Calculated properties

| Compound | Symmetry | System | Functional | Remark | Result | experiment |
|---|---|---|---|---|---|---|
| GdNbO4 | C2/c | - | MS-B86bl | doubtful: it includes the strain energy of another functional's geometry | formation energy from the elements -3.04 eV per atom | - |
| KNa₂Au₃AsP | P1 | - | DFT (r2SCAN) | doubtful: it includes the strain energy of another functional's geometry | configurational energy (R3m ordering taken as zero) 0.621 meV/atom | - |
| TiRuAl₂ | F4̄3m | +0.75% equibiaxial strain in (111) | vdW-DF-C09 | - | directionally averaged hole effective mass (harmonic mean) 0.605 m_0 | - |
| CGa4Cl6O | R3m | - | HSE06+D3 | - | computed lowest direct band-gap energy E_dir 3.744 eV; directionally averaged hole effective mass (harmonic mean) 1.083 m_0 | - |
| Cl | Cmce | at 6 GPa | QSGW | - | computed lowest direct band-gap energy E_dir 6.098 eV | - |
| MnFeCo₃Ni₃ | C2/m | - | DFT (PBEsol) | - | lattice parameter a 6.957 Å; lattice parameter b 6.947 Å; unit-cell edge length c 4.931 Å; density 9.102 g/cm^3; average nearest-neighbor distance ⟨dNN⟩ 2.458 Å | - |
| Hf6CSb | R-3 | - | MACE-MPA-0 (machine-learned potential) | - | frequency of the lowest Γ-point optical mode (negative values denote imaginary frequencies) 49.89 1/cm | - |
| brookite TiO₂ | Pbca | +1.8% shear deformation between [001] and [100] | GFN1-xTB (tight binding) | doubtful | CBM effective mass 2.82 m_0 | unstrained TiO2 (anatase, I41/amd): electron mass 1 m_e (approximate) |
| CoCu₂Ti₄ | R3̄m | - | EAM (force field) | doubtful: it relaxed to a cell whose proportions differ from the given one's by over 8% | bulk modulus B0 106 GPa | - |
| CuCNTe | P6₃mc | - | DFT (LDA) | - | Debye temperature from elastic constants 208.8 K | - |
| Rb₂PbCd₂Se₄ | C2/m | - | M05 | - | computed lowest direct band-gap energy E_dir 3.416 eV; median energy of optical transitions 6.197 eV | - |
| C22H32Se4 | P-1 | - | r²SCAN+D3(BJ) | - | cell volume per atom 9.3 A^3/atom | - |
| Sr2Os4GeP3 | Amm2 | at 6 GPa | N12 | - | computed electronic band gap 0.00 eV | - |
| Y₄Hf₃Si₃O₁₈ | Cm | in the Y₄Hf₃Ti₃O₁₈ lattice | DFT (PBEsol) | doubtful | directionally averaged hole effective mass (harmonic mean) 2.095 m_0 | - |
| Fe5Ge2 | Ibam | +2% biaxial strain in the (001) plane | hybrid DFT (HSE06) | - | density of states within about 0.4 eV of the Fermi energy 0.366 states/eV per atom; near-EF spin polarization -30.84 %; maximum site-projected spin moment 2.951 μB | - |
| wurtzite-stannite Cu2CdGeS4 | Pmn21 | +0.5% biaxial strain in the (010) plane | DFT (PBEsol) | - | energy relative to the unstrained structure 0.351 meV/atom; average of the two in-plane principal stresses (tension taken as positive) 0.662 GPa | - |
| RbHfBr₃ | P6₃/mmc | - | r²SCAN+SOC | - | density of states within about 0.2 eV of the Fermi energy 0.430 states/eV per atom | - |
| α-cristobalite GeO₂ | P4₁2₁2 | -1.6% strain applied along the [110] axis | DFT (PBEsol) | doubtful | directionally averaged hole effective mass (harmonic mean) 2.701 m_0 | - |
| Mg₂Pb₅S₅Se₂ | Cm | -3% strain applied along the [010] axis | HLE16 | - | directionally averaged hole effective mass (harmonic mean) 0.380 m_0 | - |
| Zr3Pt2NiSi3 | P3m1 | on the lattice of Ti3Pt2NiSi3 | DFT (r2SCAN) | - | elastic constant C13 201.5 GPa; elastic constant C33 403.8 GPa; elastic constant C44 93.39 GPa; VRH Poisson's ratio 0.344; polycrystalline longitudinal sound velocity 6.478 km/s; transverse wave speed cT in a polycrystalline solid 3.156 km/s | - |
| Zr3Co2Cu3 | P-62m | - | DFT (PBEsol) | - | density of states within about 0.2 eV of the Fermi energy 0.962 states/eV per atom | - |
| BaSrMgGa₂P₄ | Cm | - | DFT (PBEsol) | doubtful: the gap is so narrow that the bands may be crossed or inverted | computed electronic band gap 0.10 eV | - |
| HfTiNb₂Si₄ | Pmmm | - | hybrid DFT (HSE06) | - | computed electronic band gap 0.00 eV | - |
| PdCrS₄ | P2/m | - | PBEsol+DMFT | - | largest screened d-shell local moment in the paramagnetic phase 2.771 μB; max. instantaneous d moment 3.088 μB | - |